{"formula": "Si dangling bond back-bonded to three Si atoms near the SiO2/Si(001) interface (model 3)", "case": "Si side of interface 2, d = 0.9 Å", "xc": "HSE06 hybrid DFT", "remark": "one site in one model; one charge is only metastable; this method failed its lab check", "vertical (Franck–Condon) transition level from charge state +1 to 0, above E_V of Si [eV]": 0.11, "E(q = 0, geometry of q = +1) − E(q = 0, relaxed geometry) [eV]": 0.23, "total mass-weighted displacement, +1/0 [amu^½ Å]": 2.1}
{"formula": "nitrogen vacancy near the interface of silicon (001) with Si2N2O", "case": "at a depth of 0.7 Å in amorphous Si2N2O from interface 2, 3-fold coordinated by Si", "xc": "HSE06 hybrid DFT", "remark": "one site in one model; a metastable level; the defect moves or rebonds away from this site; this method missed its lab check", "vertical (Franck–Condon) transition level from charge state -1 to 0, above E_V of Si [eV]": 0.69, "E(q = 0, geometry of q = -1) − E(q = 0, relaxed geometry) [eV]": 0.32, "total mass-weighted displacement, 0/-1 [amu^½ Å]": 2.4}
{"formula": "silicon vacancy (V_Si) in the vicinity of the Si(001)-Si4O5N2 interface", "case": "1.8 Å into the Si from interface 2, at a site bonded to 4 Si", "xc": "HSE06 hybrid DFT", "remark": "one site in one model; one charge is only metastable; includes a wider rearrangement of the stack; not converged with the cell's size; this method missed its lab check", "vertical (Franck–Condon) transition level from charge state -1 to -2, above E_V of Si [eV]": 1.37, "E(q = -2, geometry of q = -1) − E(q = -2, relaxed geometry) [eV]": 0.12, "vertical (Franck–Condon) transition level from charge state -2 to -1, above E_V of Si [eV]": 1.05, "E(q = -1, geometry of q = -2) − E(q = -1, relaxed geometry) [eV]": 0.20, "total mass-weighted displacement, -1/-2 [amu^½ Å]": 2.0}
{"formula": "near-interface V_O in a HfO2/SiO2/Si(001) heterostructure", "case": "2.2 Å deep in a-SiO2 from interface 1 with the top (001) surface of Si, 2-fold Si-coordinated site", "xc": "HSE06 hybrid DFT", "remark": "one site in one model; one charge is only metastable; not converged with the cell's size; this method missed its lab check; includes rebonding", "vertical (Franck–Condon) transition level from charge state +1 to 0, above E_V of Si [eV]": 1.43, "E(q = 0, geometry of q = +1) − E(q = 0, relaxed geometry) [eV]": 2.39, "total mass-weighted displacement, +1/0 [amu^½ Å]": 19.0}